Computed values

| formula | theory | remark | result |
|---|---|---|---|
| Cu/Cu(111), single adatom at an A-type step with alternating Cu and Sb edge atoms | transition-state theory on r2SCAN+rVV10 | this method missed its lab check on barriers; the adatom is metastable, as it's lower once it enters or rearranges the surface; the added element's arrangement is assumed; the prefactor is assumed, and may be tenfold off | frequency per pathway of exchange descent at the step edge at 25 °C 92000 s⁻¹; frequency per pathway of exchange descent at the step edge at 100 °C 2.7e+06 s⁻¹; frequency per pathway of exchange descent at the step edge at 250 °C 1.3e+08 s⁻¹; frequency per pathway of exchange descent at the step edge at 400 °C 1.1e+09 s⁻¹ |
| lone Ta adatom at a square-microfaceted A step on Ru(0001) | transition-state theory on RPBE with PBEsol's prefactor | the same calculation in r2SCAN+rVV10 missed its lab check on barriers; the prefactor is assumed, and may be tenfold off | frequency per pathway of exchange descent at the step edge at 25 °C 1.5e+07 s⁻¹; frequency per pathway of exchange descent at the step edge at 100 °C 1.6e+08 s⁻¹; frequency per pathway of exchange descent at the step edge at 250 °C 2.5e+09 s⁻¹; frequency per pathway of exchange descent at the step edge at 400 °C 1.1e+10 s⁻¹ |
| single Mo adatom at a close-packed step on Mo(110) with Ti in every other edge site | transition-state theory on PBEsol | the same calculation in r2SCAN+rVV10 missed its lab check on barriers; the adatom is metastable, as it's lower once it enters or rearranges the surface; the added element's arrangement is assumed; the prefactor is assumed, and may be tenfold off | frequency per pathway of exchange descent at the step edge at 25 °C 6.6 s⁻¹; frequency per pathway of exchange descent at the step edge at 100 °C 1400 s⁻¹; frequency per pathway of exchange descent at the step edge at 250 °C 580000 s⁻¹; frequency per pathway of exchange descent at the step edge at 400 °C 1.7e+07 s⁻¹ |
| Rh/Rh(111), single adatom at an A-type step with alternating Rh and Cu edge atoms | transition-state theory on PBEsol | the same calculation in r2SCAN+rVV10 missed its lab check on barriers; the added element's arrangement is assumed; the prefactor is assumed, and may be tenfold off | frequency per pathway of exchange descent at the step edge at 25 °C 1.3e+06 s⁻¹; frequency per pathway of exchange descent at the step edge at 100 °C 2.4e+07 s⁻¹; frequency per pathway of exchange descent at the step edge at 250 °C 6.6e+08 s⁻¹; frequency per pathway of exchange descent at the step edge at 400 °C 4.1e+09 s⁻¹ |
| lone Ru adatom at a square-microfaceted A step on Co(0001) | transition-state theory on RPBE | the same calculation in r2SCAN+rVV10 missed its lab check on barriers; the prefactor is assumed, and may be tenfold off; only a scale, as the barrier is under 3 kT | frequency per pathway of exchange descent at the step edge at 400 °C 1.5e+11 s⁻¹ |